DFT-r2SCAN gives a substrate-free layer, 2.97 nm thick, parallel to the (110) plane of cubic AuAl2 intermetallic in Fm-3m (14-layer slab at 300 K, current in the [1-10] direction, from site projections within atomic spheres) a proportion of the total ballistic conductance G_bal on the Al and Au atoms of plane 1 from the top of 8.8 %, a proportion of the total ballistic conductance G_bal on the Al and Au atoms of plane 2 from the top of 7.0 %, a proportion of the total ballistic conductance G_bal on the Al and Au atoms of plane 3 from the top of 7.1 %, a proportion of the total ballistic conductance G_bal on the Al and Au atoms of plane 4 from the top of 6.7 %, a proportion of the total ballistic conductance G_bal on the Al and Au atoms of plane 5 from the top of 6.8 % and a proportion of the total ballistic conductance G_bal on the Al and Au atoms of plane 6 from the top of 6.9 %.
DFT-PBEsol predicts that rock-salt CaO with 4 Sr for Ca in 16 formula units (one quasi-random cell, stress-free, space group Fmm2, pseudocubic axes a ≤ b ≤ c, single domain at 0 K and fixed strain) (remark: not checked against measurements) has a large-signal εr (E ∥ c, ±1 MV/cm) of 19.0, an induced polarization ΔPc (E ∥ c, 1 MV/cm) of 1.59 μC/cm2 and an energy-storage density W at E = 1 MV/cm (E ∥ c) of 0.80 J/cm³.
RPBE-D3//r²SCAN+rVV10 gives SiMe3(NMe2) adsorbed on bare amorphous Al2O3 (intact molecule, surface coverage 0.90 nm^-2) (remark: not checked against measurements; one small patch, and a learned potential made the glass; at best metastable, as a reacted form is lower in r2SCAN+rVV10) a ΔE_ads (negative means binding) of -1.76 eV.
r²SCAN with half a core hole predicts that an O atom (neighbours Zn at 1.96 Å (which has 4 O), In at 2.10 Å (6 O), Zn at 2.14 Å (4 O), In at 2.20 Å (5 O)) in amorphous InGaZnO4 (cooled at 3 K/ps) (defect-free, quenched sample 6, 1 eV broadening, energy scale calibrated to ZnO's measured peak) (remark: such values missed their lab check; a learned potential made the glass) has an onset energy of the oxygen K-edge NEXAFS spectrum at the 0.25 Mb level of 531.77 eV, an O K-edge XAS intensity-weighted average energy (IWAE, 528–548 eV) of 538.59 eV, an O K-edge XAS peak position (1st of 3 peaks) of 533.5 eV, a hν at the 2nd of 3 O K-edge absorption maxima of 537.8 eV and an energy of the 3rd of 3 absorption maxima at the oxygen K edge of 544.2 eV.
B2GP-PLYP-D3(BJ)//ωB97X-D3(BJ) gives the gas-phase ion-pair formation e⁻ + BMe2(tBu) → BMe2⁺ + tBu⁻ + e⁻ (remark: not checked against measurements) a reaction threshold energy from thermochemistry at 0 K of 10.03 eV.
DFT-PBEsol predicts that lithium-doped HfO2 in the polar Pca2_1 phase, Li on 6.25% of cation sites with compensating V_O on 4.69% of O sites (zero external stress, one Hf30Li2O61 SQS supercell, one domain, index 1 for the long axis and 3 for the polar axis, pointing along P relative to fluorite) (remark: not checked against measurements) has a d33,f piezo coefficient of a clamped thin film (c-axis direction) of -1.15 pm/V.
r²SCAN+rVV10 predicts that an N atom (in C6H18HfN3; bonded to 2 C and Hf, and to Ga of the surface; one of 2 alike) of the adsorbed product of the step Hf(NMe2)4 → Hf(NMe2)3* + NMe2* on bare β-Ga2O3(010) (coverage 0.73 per nm²) (remark: the surface is metastable, as it has a lower form; the product may have lower forms) has a length of the N–C bond of 1.48 Å, a length of the N–Hf bond of 2.27 Å, a distance from adsorbate N to the bonded surface Ga atom of 1.96 Å and a z coordinate relative to the highest non-hydrogen atom of the slab without adsorbate of 1.7 Å.
HISS gives Sc replacing Si next to P replacing C (Sc(Si)–P(C)) in 4H-SiC (on the quasi-cubic site of C and the quasi-cubic site of Si, net spin 1 μB at charge +1 and 0 μB at charge 0) (remark: such values missed their lab check) a PL band width W(0 K) for electron capture by the +1 state of 0.44 eV.
r²SCAN ΔSCF on r²SCAN+rVV10 geometries predicts that a surface Ge atom (bonded to 3 Ge, and to Al of the adsorbate; 0.3 Å below the adsorbate-free surface's top heavy atom) beside intact adsorbed AlCl3 on bare (100)-oriented germanium surface with asymmetric dimers in a primitive (2×2) pattern (areal coverage of 0.78 per square nanometer) (remark: its lab check passed, but had no case like this; a 3p hole stands in for the 3d one) has a Ge 3d5/2 binding energy (referenced to the vacuum level of the adsorbate-free surface, calibrated to one measured line) of 33.60 eV, a binding energy offset of the germanium 3d5/2 photoemission peak from the substrate's own peak of -0.20 eV, a Ge 3d5/2 initial-state shift vs. the substrate line of -0.23 eV and a final-state term of ΔEB(Ge 3d5/2) relative to the substrate peak of 0.03 eV.
ωB97M-V/SMD//B3LYP-D4 gives the H3PO4-assisted Si-O hydrolysis step in aqueous etching of SiO2 (modeled by the Si(OH)3-OSi(OH)F2 cluster) (1 M etchant, 3 more waters treated explicitly, associative channel) (remark: this method missed its lab check; the change with temperature is unreliable) a common logarithm of the transition-state theory (TST) rate per bond per second in 1 molar etchant at 80 °C of 0.2 and a common logarithm of the transition-state theory (TST) rate per bond per second in 1 molar etchant at 160 °C of 0.2.
HISS gives fluorine substituting for oxygen in amorphous indium zinc oxide with In:Zn = 1:3 (O site originally coordinated by Zn (2.02 Å) and three In (2.11, 2.11 and 2.45 Å)) (remark: a learned potential made the glass; not checked against measurements; one site in one model) a Fermi level, counted upwards from the conduction band minimum, at which the ion takes two electrons and parts into a neutral O vacancy and a distant ion (charge +1) of 0.78 eV.
r²SCAN ΔSCF on r²SCAN+rVV10 geometries predicts that a C atom (in C5HF6O2, which has no bond to the surface; bonded to O and 2 C; one of 2 alike) of reacted hexafluoroacetylacetone (enol) (split into C5HF6O2 (with no bond to the surface) and H (on N)) on GaN(0001), with NH2 on three in four of the top Ga atoms and NH3 on the rest (coverage 0.95 per nm²) (remark: not checked against measurements; the slab has an unscreened polarization field; other products may be lower) has a core-level C 1s binding-energy shift (relative to C bonded to O and 2 C in gaseous Hhfac, a mean over 2 such atoms) of -3.31 eV, an initial-state part of the C 1s shift (relative to C bonded to O and 2 C in gaseous Hhfac, a mean over 2 such atoms) of -2.14 eV and a final-state (screening) part of the C 1s shift (relative to C bonded to O and 2 C in gaseous Hhfac, a mean over 2 such atoms) of -1.17 eV.
r²SCAN+rVV10 predicts that the reaction O-H* + VCl4 → O-VCl3* + HCl (first ligand exchange) on hydroxylated monoclinic HfO2(-111) surface with terminal and bridging OH densities of 2.3 and 2.3 nm⁻², respectively (1.31 nm² supercell) (remark: this method missed its lab check on barriers; a higher saddle may lie on the way; a lower path may exist; no saddle was found; other bonds change too; the path ends above the lowest product, and the step's own rise may be far lower) has an effective energy barrier including the desorption step (largest climb from any state to any later state) of 2.17 eV.
PBEsol ΔSCF on r²SCAN geometries predicts that Al on Mg's site next to a vacancy of Mg in MgO in Fm-3m (charge -1, atom: O with 1 Al at 1.90 Å and 4 Mg at 2.00 to 2.20 Å, 1.9 Å from the defect) (remark: such values missed their lab check) has a change in oxygen 1s binding energy from its perfect-crystal value of -0.55 eV.
TASK predicts that a regular silicon-silicon bond near the interface of SiO2 on Si0.75Ge0.25(001) biaxially strained to match silicon (distance into Si0.75Ge0.25 from interface 1: 1.5 Å, first coordination shell of 1 O and 3 Si) (remark: one site in one model; one charge is only metastable; the same calculation in HSE06 missed its lab check) has an Et − Ev (+2/0), Si0.75Ge0.25 of -1.26 eV.
DFT-r2SCAN predicts that cubic nickel silicide (NiSi2) in Fm-3m (fluorite structure, (001)[110] shear, other stress components relaxed) has an ε⊥ (normal to the slip plane) at shear strain γ = 21% of 3.0 %, an ε⊥ (normal to the slip plane) at shear strain γ = 24.5% of 3.2 % and an ε⊥ (normal to the slip plane) at shear strain γ = 28% of 3.4 %.